Ga2In2TeS3Se2 in P1 by GGA-PBEsol (remark: doubtful) => hole mass (harmonic mean over directions) 1.079 m_e
tetragonal cadmium silicon arsenide in P-4m2 by r²SCAN => elastic constant C33 112.9 GPa, elastic constant C44 39.18 GPa, Poisson's ratio (Hill average) 0.302, longitudinal speed of sound in a polycrystal 4.636 km/s, transverse speed of sound in a polycrystal 2.468 km/s, elastic Debye temperature 284.3 K
tetragonal Be2Mg2SeTe3 in P-4m2 by GGA-PBEsol => elastic constant C33 80.30 GPa, elastic constant C44 16.42 GPa, Poisson's ratio (Hill average) 0.334, longitudinal speed of sound in a polycrystal 4.154 km/s, transverse speed of sound in a polycrystal 2.075 km/s, elastic Debye temperature 234.8 K
trigonal SrMgCu2As2 in P-3m1 by PET-OMat-S (machine-learned potential) => energy of formation -0.58 eV per atom
tetragonal sodium azide in I4/mcm by HSE => mean electron mass 0.90 electron masses
cubic Cu7P in Fm-3m by PET-MAD-S 1.6 (machine-learned potential) => bulk modulus 143 GPa
trigonal TaCr2SiC4 in P3m1, at a pressure of 4.5 GPa by PET-OMat-S (machine-learned potential) => lowest optical phonon at the zone centre (negative if imaginary) 72.76 cm⁻¹
Ba4MgCd in P4/mmm by GGA-PBEsol => bulk modulus 14 GPa